Computed values

BaMnIrAs2 [I-4m2], (100) surface, 3.9 Å film by HSE06 (remark: not the ground state) -> net magnetic moment μ 0.9 μB per atom
TiNb2Zn6 [P6/mmm], (10-10) surface, 6.3 Å film by r2SCAN -> mean nearest-neighbor separation 2.598 Å, z_max − z_min of the slab's atomic positions 4.558 Å, shortest interatomic contact 2.516 Å
Al3PAsSb [P1, no. 1], zinc-on-aluminum substitution (site 6 of 6), 1/24 substitution by r2SCAN -> calculated largest gap near EF 0.724 eV, calculated E_LUMO − E_HOMO 0.000 eV
Pt9CuZn2 [P4/mmm, no. 123], lithium-on-zinc substitution, 1/8 substitution by r2SCAN -> lattice parameter a 3.879 Å, c-axis lattice parameter 11.65 Å, average of the 12 shortest interatomic distances from the doping site 2.740 Å, relative change in mean atomic volume -0.283 %
PbSnS2 [P21/c, no. 14], free-standing 2D crystal, 2-layer-thick film by LDA -> E_vac − E_VBM 4.7 eV
Ca3ZnO4 [Cmmm, no. 65], neutral zinc vacancy defect, supercell size: 32 atoms by DD-RSH-CAM -> calculated largest gap near EF 2.929 eV, net spin magnetisation per cell 2 μB, maximum local spin moment 0.470 μB
Gd3Ag3Si2Ge [P-62m, no. 189] by HSE06 (remark: doubtful: it includes the strain energy of another functional's geometry) -> E_mix (ref. GdAgSi and GdAgGe, both P-62m) 0.075 meV per atom
CaYCu2Ge2 (11-20) surface [P-3m1, no. 164], thickness t = 4.2 Å by r2SCAN -> surface formation energy 1.3 J m-2